* MgCd4S4Se (#160), +2.4% biaxial strain in (11-20), no Poisson relaxation: DFT (r2SCAN) theoretical Eg (direct) 1.180 eV
* Ca4PbTe5 (I4/mmm): DFT (LDA) theoretical Eg (direct) 1.249 eV
* TiAgNaRb2Se4 (#21), pressure: 2 GPa: hybrid DFT (HSE06) theoretical Eg (direct) 2.238 eV
* SnTi3S8 (C2/m): HSE06+D3(BJ) theoretical Eg (direct) 0.899 eV
* ZnMgSSe (#160), pressure: 0.5 GPa: hybrid DFT (HSE06) theoretical Eg (direct) 2.770 eV
* Hg2Zn2SSe3 (#156): DFT (r2SCAN) theoretical Eg (direct) 0.284 eV
* CsSbS2 (#160): MN12-SX theoretical Eg (direct) 1.839 eV
* AuK3C4N4 (#161): M06-SX theoretical Eg (direct) 5.978 eV
* Li2K2SSe (#99): RS-DDH theoretical Eg (direct) 4.669 eV
* PdCs2F3Cl (#38): hybrid DFT (HSE06) theoretical Eg (direct) 3.965 eV
* Rb2LiTlCl6 (Fm-3m), on the lattice of Cs2LiTlCl6: HSEsol+SOC theoretical Eg (direct) 2.745 eV
* Cu2CdSiTe4 (I-42m), on the lattice of Cu2ZnSiTe4: DD-r2SCANH theoretical Eg (direct) 1.473 eV
* Ag2ZnSnS4 (silver zinc tin sulfide) (#82): LC-ωPBE theoretical Eg (direct) 6.765 eV
* SnIn2ZnN4 (#82): mBEEF (remark: doubtful: the gap is so narrow that the bands may be crossed or inverted) theoretical Eg (direct) 0.038 eV
* stannite InZn2CuS4: DFT-PBEsol theoretical Eg (direct) 0.781 eV
* Mg2ScTaO6 (R3), -0.75% biaxial strain in the (0001) plane: r2SCAN+rVV10 theoretical Eg (direct) 5.066 eV